We ran HSE06 hybrid DFT on RbHg2ScTe4 [I222] and found that its calculated smallest direct gap is 2.371 eV and its hole conductivity effective mass (directional harmonic mean) is 1.357 m₀.
We ran rev-vdW-DF2 on SnZnGe2O6 [R3] and found that its calculated smallest direct gap is 2.398 eV.
When trigonal ordered In0.625Ga0.375Se0.875S0.125 [No. 156] (external pressure of 0.5 GPa) is calculated with HSE06+D3, the calculated smallest direct gap is 1.298 eV.
Measurements on unstrained BaZrO3 (cubic perovskite, Pm-3m) find a smallest direct gap of 5.3 eV (Γ-Γ). When BaZrO3 [I4/mcm] (+2.25% shear strain between [100] and [001]) is calculated with WC, the calculated smallest direct gap is 3.067 eV.